Relaxed structures from a DFT study of interstitial H in amorphous In-Si oxide (In:Si = 5:1)

They can include metastable forms and reference structures, such as a clean host or a free molecule. Learned potentials proposed many of the starting structures, and made any amorphous part.

A periodic cell (HIn50O95Si10, charge -1), relaxed in r2SCAN:
156
Lattice="12.8257 0 0 0 12.8257 0 0 0 12.8257" pbc="T T T"
Si 4.111 1.968 0.095
In 9.949 5.562 0.149
O 8.04 6.377 0.162
O 12.446 3.595 0.317
In 6.549 4.88 0.349
O 4.521 7.862 0.3
In 3.2 9.76 0.319
In 12.546 8.001 0.647
In 10.266 12.303 0.569
O 10.684 1.453 0.693
O 2.619 1.748 0.723
In 6.933 11.06 0.737
O 4.854 3.16 1.015
O 0.386 6.048 1.211
O 10.511 7.616 1.223
O 2.284 11.474 1.2
O 2.908 5.017 1.385
In 8.24 8.015 1.566
O 0.447 0.729 1.966
O 10.339 4.478 2.041
In 11.719 2.47 2.093
Si 4.074 4.161 2.082
O 7.607 4.257 2.072
O 0.151 9.301 2.231
O 8.351 10.059 2.217
O 5.665 11.114 2.262
In 0.257 11.438 2.261
O 3.32 9.305 2.412
O 10.995 11.673 2.401
O 5.208 5.274 2.536
In 4.543 7.545 2.581
O 6.446 8.129 2.615
In 2.088 1.658 2.831
Si 8.967 4.821 2.825
In 1.386 5.436 2.95
O 0.635 3.401 3.034
O 8.877 6.457 2.962
In 3.723 11.363 2.985
O 3.859 0.574 3.281
O 3.52 3.308 3.329
In 10.818 7.315 3.35
O 2.773 6.915 3.451
In 1.601 8.812 3.618
In 9.639 10.877 3.698
O 12.752 6.791 3.807
In 6.587 9.907 3.767
O 10.868 2.001 3.868
O 1.648 11.249 3.915
H 0.311 3.389 3.99
In 6.544 4.534 4.032
O 8.66 4.261 4.315
O 10.316 9.031 4.384
O 7.77 11.393 4.593
O 4.733 10.457 4.675
In 4.401 1.789 4.837
O 4.957 7.44 5.013
O 2.083 1.535 5.081
O 1.599 5.097 5.127
O 6.007 2.991 5.235
O 10.485 6.336 5.345
O 7.488 8.389 5.253
Si 11.266 2.338 5.368
O 12.435 3.491 5.426
O 10.15 11.883 5.537
In 12.457 5.678 5.65
In 3.12 6.541 5.62
O 1.88 8.463 5.574
In 1.501 12.404 5.692
O 6.824 5.801 5.77
Si 6.352 7.396 5.841
O 11.931 0.963 6.05
O 10.003 2.908 6.225
In 9.532 8.343 6.176
In 1.909 3.384 6.323
O 3.855 4.526 6.315
In 9.162 4.992 6.261
O 12.687 11.287 6.277
In 4.596 11.355 6.44
Si 11.417 12.278 6.439
In 8.224 11.796 6.528
O 4.712 0.656 6.583
O 2.655 11.287 7.011
In 5.729 4.097 7.128
In 0.627 8.894 7.097
O 0.153 6.763 7.29
O 6.182 7.821 7.439
O 11.355 8.879 7.411
O 8.75 9.916 7.4
O 7.855 4.087 7.638
O 9.152 6.8 7.612
O 2.93 6.947 7.64
O 6.311 11.295 7.578
O 8.027 0.678 7.689
In 9.147 2.394 8.048
O 0.583 3.998 7.998
O 10.855 12.235 7.976
In 3.131 1.698 8.195
O 10.926 4.839 8.275
In 6.022 0.614 8.389
O 1.144 0.382 8.546
O 11.272 2.233 8.575
O 5.252 2.616 8.643
In 11.259 6.93 8.696
In 7.01 9.612 8.68
Si 11.98 3.706 8.763
In 1.674 5.75 8.811
In 4.512 7.375 8.828
In 10.46 10.246 8.771
O 5.646 5.513 8.918
In 7.667 6.189 8.94
O 1.452 9.563 8.913
In 2.197 11.504 9.11
O 3.975 12.821 9.199
In 12.117 0.407 9.478
O 2.851 4.091 9.513
O 5.098 9.215 9.673
O 0.209 6.78 9.86
O 10.403 8.419 9.924
O 8.609 10.763 9.922
O 8.55 2.274 10.049
O 7.421 7.989 10.123
O 12.025 11.113 10.116
In 4.931 3.986 10.322
O 8.667 5.054 10.275
O 6.495 12.749 10.281
O 12.356 3.667 10.361
O 3.045 7.054 10.354
In 1.315 8.347 10.572
In 8.492 0.002 10.695
O 10.529 0.526 10.908
In 1.646 3.125 10.927
Si 8.375 3.627 10.951
In 9.011 9.085 11.226
In 4.657 12.22 11.151
O 0.541 1.366 11.286
O 2.562 11.519 11.253
O 3.748 2.564 11.441
O 6.857 3.558 11.555
In 5.793 8.547 11.586
O 12.559 9.168 11.75
Si 11.887 10.625 11.657
In 11.254 2.372 11.75
O 1.475 5 11.892
O 4.967 5.407 11.921
O 9.526 3.617 12.125
O 11.713 5.979 12.059
O 10.361 10.462 12.209
O 5.095 10.493 12.296
In 3.141 6.331 12.382
O 7.526 9.167 12.647
In 1.484 0.068 12.663
Si 0.079 5.1 12.731
O 1.873 8.127 12.656
O 12.504 11.687 12.743
O 4.94 0.62 12.801
O 8.276 12.381 12.758

A periodic cell (HIn50O95Si10, charge -1), relaxed in HSE06:
156
Lattice="12.8257 0 0 0 12.8257 0 0 0 12.8257" pbc="T T T"
Si 4.099 1.973 0.097
In 9.944 5.526 0.14
O 8.049 6.35 0.171
O 12.431 3.607 0.343
In 6.553 4.861 0.314
O 4.542 7.854 0.273
In 3.233 9.75 0.316
In 10.278 12.291 0.589
O 10.724 1.428 0.702
O 2.619 1.709 0.729
In 12.547 8.022 0.692
In 6.976 11.033 0.742
O 4.827 3.166 1.02
O 0.392 6.076 1.192
O 2.306 11.464 1.177
O 10.522 7.612 1.253
O 2.9 5.038 1.401
In 8.236 7.998 1.558
O 0.45 0.72 2.046
O 10.276 4.469 2.015
In 11.739 2.444 2.11
Si 4.056 4.167 2.089
O 7.549 4.255 2.062
O 8.37 10.033 2.214
O 0.214 9.307 2.255
O 5.724 11.155 2.264
In 0.278 11.438 2.251
O 3.393 9.326 2.399
O 11.008 11.637 2.402
O 5.174 5.279 2.571
In 4.546 7.529 2.583
O 6.433 8.149 2.595
In 2.099 1.668 2.834
Si 8.914 4.814 2.8
In 3.782 11.387 2.945
O 0.642 3.409 3.032
In 1.371 5.462 2.951
O 8.838 6.448 2.955
O 3.865 0.58 3.274
O 3.513 3.3 3.328
O 2.75 6.959 3.444
In 10.772 7.282 3.366
In 1.696 8.91 3.631
In 9.655 10.849 3.704
O 12.668 6.677 3.793
In 6.597 9.905 3.761
O 10.825 2.067 3.865
O 1.708 11.225 3.884
H 0.319 3.402 3.981
In 6.506 4.529 4.032
O 8.605 4.261 4.291
O 10.295 9.003 4.394
O 7.794 11.359 4.596
O 4.753 10.489 4.661
In 4.401 1.76 4.838
O 4.933 7.44 5.017
O 2.105 1.521 5.083
O 1.605 5.099 5.129
O 5.941 3.021 5.246
O 7.469 8.387 5.262
Si 11.229 2.391 5.364
O 12.425 3.51 5.415
O 10.445 6.334 5.369
O 10.145 11.889 5.532
In 12.426 5.649 5.635
In 3.094 6.556 5.631
O 1.84 8.447 5.569
In 1.547 12.38 5.646
O 6.802 5.807 5.756
Si 6.33 7.4 5.839
O 11.852 1.026 6.06
O 9.989 2.991 6.232
In 9.081 5.02 6.23
In 9.534 8.33 6.19
O 12.694 11.377 6.197
In 1.932 3.403 6.338
O 3.836 4.596 6.382
In 4.63 11.354 6.436
Si 11.412 12.321 6.414
In 8.234 11.788 6.523
O 4.764 0.639 6.568
O 2.694 11.325 7.007
In 5.701 4.106 7.145
In 0.668 8.767 7.165
O 0.123 6.699 7.285
O 6.147 7.824 7.431
O 11.388 8.861 7.421
O 8.768 9.91 7.399
O 8.021 0.699 7.631
O 7.824 4.095 7.627
O 9.121 6.796 7.621
O 6.331 11.277 7.576
O 2.873 6.998 7.654
In 9.134 2.413 8.03
O 0.576 3.985 8.01
O 10.889 12.217 7.963
In 3.132 1.661 8.166
In 6.042 0.627 8.383
O 10.928 4.851 8.363
O 1.151 0.38 8.611
O 11.251 2.243 8.586
O 5.244 2.619 8.644
In 11.249 6.918 8.714
In 7.019 9.59 8.659
Si 11.979 3.702 8.787
In 1.665 5.736 8.82
In 4.487 7.371 8.823
In 10.489 10.24 8.755
O 5.636 5.527 8.935
O 1.468 9.566 8.929
In 7.656 6.185 8.957
In 2.213 11.507 9.101
O 4 12.823 9.186
In 12.106 0.407 9.472
O 2.834 4.11 9.538
O 5.116 9.188 9.669
O 0.225 6.818 9.833
O 10.409 8.427 9.917
O 8.635 10.773 9.907
O 8.528 2.261 10.019
O 7.438 8.003 10.113
O 12.024 11.107 10.129
In 4.905 3.981 10.319
O 8.628 5.037 10.282
O 6.519 12.748 10.263
O 12.374 3.633 10.377
O 3.044 7.055 10.36
In 1.323 8.352 10.591
In 8.508 12.817 10.704
O 10.533 0.543 10.897
In 1.641 3.127 10.94
Si 8.364 3.6 10.937
In 4.686 12.232 11.142
In 9.022 9.113 11.204
O 2.601 11.535 11.228
O 0.557 1.37 11.322
O 3.723 2.575 11.452
O 6.85 3.532 11.547
In 5.807 8.568 11.575
Si 11.896 10.62 11.667
In 11.272 2.361 11.768
O 12.564 9.162 11.78
O 1.469 4.997 11.908
O 4.95 5.37 11.932
O 9.526 3.586 12.095
O 11.693 5.952 12.054
O 10.372 10.467 12.218
O 5.116 10.503 12.293
In 3.144 6.333 12.374
In 1.519 0.039 12.626
O 1.901 8.15 12.65
O 7.548 9.156 12.631
Si 0.069 5.104 12.736
O 12.527 11.679 12.748
O 4.945 0.643 12.774
O 8.3 12.362 12.76
